Simulation summary

DFT-PBEsol predicts that Ti<sub>2</sub>HfN<sub>2</sub>(010) surface (space group Immm, No. 71) (8.2 Å thick film) has an electron work function of 3.11 eV. BLYP predicts that Cu<sub>2</sub>Ag<sub>2</sub>Co<sub>3</sub>(100) surface (space group I4mm, No. 107) (6.6 Å thick film) has an electron work function of 3.88 eV. DFT-r2SCAN predicts that Co<sub>3</sub>Rh(0001) surface (space group P6<sub>3</sub>/mmc, No. 194) (6.1 Å thick film) has an electron work function of 4.92 eV. SOGGA gives RhAsS(010) surface (space group Pmn2<sub>1</sub>, No. 31) (9.4 Å thick film) (remark: doubtful) an electron work function of 4.56 eV. DFT-PBEsol gives Nb<sub>2</sub>HfN(100) surface (space group P4/nmm, No. 129) (8.1 Å thick film) an electron work function of 3.61 eV. r2SCAN+rVV10+SOC gives Bi<sub>2</sub>Ti<sub>6</sub>N(0001) surface (space group P-3m1, No. 164) (9.6 Å thick film) an electron work function of 4.01 eV. DFT-PBEsol predicts that SnFe<sub>2</sub>U<sub>2</sub>(100) surface (space group P4/mbm, No. 127) (10.8 Å thick film) has an electron work function of 3.51 eV. MS-B86bl predicts that In<sub>3</sub>Se<sub>2</sub>S<sub>2</sub>(001) surface (space group C2/m, No. 12) (6.6 Å thick film) (remark: doubtful) has an electron work function of 4.55 eV. DFT-HSE06 predicts that CuSr<sub>2</sub>O<sub>2</sub>ClBr(100) surface (space group I4mm, No. 107) (3.9 Å thick film) (remark: doubtful) has an electron work function of 5.16 eV. BEEF-vdW predicts that Sn<sub>2</sub>Te<sub>5</sub>(010) surface (space group C2/m, No. 12) (6.4 Å thick film) has an electron work function of 4.52 eV. AM05 gives La<sub>4</sub>CaN<sub>4</sub>(001) surface (space group I4/m, No. 87) (5.3 Å thick film) an electron work function of 0.99 eV. DFT-PBEsol gives Ga<sub>2</sub>Ir<sub>2</sub>ScMg(11-20) surface (space group P-3m1, No. 164) (6.5 Å thick film) an electron work function of 4.52 eV. DFT (LDA) gives IrFe<sub>5</sub>(100) surface (space group Cmmm, No. 65) (8.1 Å thick film) an electron work function of 5.25 eV. DFT-HSE06 gives the (110) surface of PdAgZnIn (space group F-43m) (9.0 Å film) an electron work function of 4.47 eV. MS-B86bl predicts that AlAu<sub>2</sub>(001) surface (space group Pnma, No. 62) (8.9 Å thick film) (remark: doubtful) has an electron work function of 4.63 eV. r2SCAN+rVV10 predicts that the (101) surface of Sc5Ru4Ga (space group P4/mmm) (9.4 Å film) has an electron work function of 3.70 eV. r2SCAN+SOC gives NbTa<sub>2</sub>VC<sub>4</sub>(11-20) surface (space group R-3m, No. 166) (4.6 Å thick film) an electron work function of 4.12 eV. r2SCAN+SOC predicts that Zr<sub>5</sub>Se<sub>4</sub>(110) surface (space group I4/m, No. 87) (14.6 Å thick film) has an electron work function of 3.42 eV. TASK predicts that Zn<sub>2</sub>Co<sub>3</sub>Ge<sub>2</sub>(0001) surface (space group R-3m, No. 166) (19.3 Å thick film) has an electron work function of 3.83 eV. DFT-PBEsol gives the (110) surface of Ti2Ag5 (space group I4/mmm) (10.2 Å film) an electron work function of 4.10 eV. DFT-PBEsol gives the (110) surface of OsAl (space group Pm-3m) (10.6 Å film) an electron work function of 5.01 eV. r2SCAN+SOC gives Ta<sub>3</sub>Ge<sub>2</sub>(100) surface (space group P4/mbm, No. 127) (10.2 Å thick film) an electron work function of 4.47 eV. DFT-HSE06 gives the (100) surface of CaRh2GaSi (space group I4mm) (4.1 Å film) an electron work function of 4.05 eV. optB88-vdW predicts that a (100) film of TiMo2Al2 (about 10 Å thick (on the ordered crystal's own axes)) has an electron work function of 4.05 eV.